Simulation summary

aqueous [Ce(C3H2O4)2(H2O)4], square antiprismatic, singlet, ligand bound by 4 carboxyl O; ligand, in any protonation state: malonate; ωB97M-V/SMD//B3LYP-D4 with no outer waters; lowest Wiberg bond order from Ce to the ligand's carboxyl O: 0.72; highest Wiberg bond order from Ce to the ligand's carboxyl O: 0.73; lowest Wiberg bond order from Ce to water: 0.32; highest Wiberg bond order from Ce to water: 0.35